Computed values

PET-OMat-S (machine-learned potential) run on Zr2TaNbN4 in P-6m2, No. 187, +1.5% biaxial strain in the (11-20) plane finished: mean atomic volume = 11.6 Å^3/atom
PBEsol run on InGaS2, freestanding sheet, +2% biaxial strain in its plane finished: elastic strain energy = 6.053 meV/atom, avg. in-plane σ_2D (tension > 0) = 1.683 N/m
PBE run on CoCuIn3 in P3m1, No. 156 finished: electronic density of states near the Fermi level (within about 0.2 eV) = 0.399 states/eV per atom, ħω_p (directional average) = 4.092 eV, free-carrier plasma energy in the ab plane = 4.480 eV, c-axis unscreened plasma energy = 3.175 eV, ρ_0λ averaged over transport directions = 17.12 10⁻¹⁶ Ω m², ab-plane ρ × λ = 14.64 10⁻¹⁶ Ω m²
PBEsol run on LaLuF6 in P2/m, No. 10, +2.4% uniaxial strain along [010] finished: theoretical band gap = 6.42 eV
SevenNet-l3i5 (machine-learned potential) run on Sc2BiAlO6 in R3, No. 146 finished: elastic constant C44 = 68.12 GPa, isotropic Poisson ratio (VRH) = 0.291, polycrystalline longitudinal sound velocity = 6.308 km s⁻¹, aggregate shear-wave velocity V_S = 3.422 km s⁻¹, Debye temperature derived from elastic moduli = 498.0 K
MACE-MPA-0 (machine-learned potential) run on Ti2Hf3Nb2C7 in Imm2, No. 44, +0.75% biaxial strain in the (001) plane finished: mean atomic volume = 11.7 Å^3/atom
PBE+D3(BJ) run on SbTaBi2Cl2 in P-6m2, No. 187 finished: density ρ = 9.152 g/cc, mean NN distance = 2.961 Å, length of lattice vector a = 3.336 Å, unit-cell parameter c = 14.90 Å, average of the 3 shortest interatomic distances from the Bi site = 3.039 Å
HSE06 run on InGaO3 in R-3, No. 148, -2.4% uniaxial strain along [1-100] finished: theoretical band gap = 3.15 eV; vs experimental value: unstrained InGaO3 (β-Ga2O3 type, C2/m): band gap 3.3 eV (approximate)
PBE run on TiWIn6 in C2/m, No. 12 finished: average of the 12 shortest interatomic distances from the In site = 3.106 Å
PBE run on Ba2AlTaSe6 in P4/mmm, No. 123 finished: electronic density of states near the Fermi level (within about 0.2 eV) = 0.221 states/eV per atom
rSCAN run on SiO2 in P6322, No. 182, +2.4% biaxial strain in the (0001) plane finished: theoretical band gap = 5.92 eV; vs experimental value: unstrained SiO2 (quartz, P3121): band gap 9.0 eV (approximate)
r²SCAN run on HgMgSe2 in P3m1, No. 156, P3m1 order with 38% unlike pairs finished: mean atomic volume = 27.9 Å^3/atom
MS2 run on Heusler YAu2In finished: electronic density of states near the Fermi level (within about 0.2 eV) = 0.412 states/eV per atom, mean magnitude of the group velocity on the Fermi surface = 8.412 10⁵ m/s
r²SCAN+D3(BJ) run on SnSi2O6 in C2, No. 5 finished: theoretical band gap = 3.81 eV
LDA run on Ga2Al3P3As2 in Cm, No. 8, -1.5% biaxial strain in the (100) plane finished: mean atomic volume = 20.4 Å^3/atom
PBEsol run on TaVN2 in P-6m2, No. 187, +1% biaxial strain in the (0001) plane finished: mean atomic volume = 9.8 Å^3/atom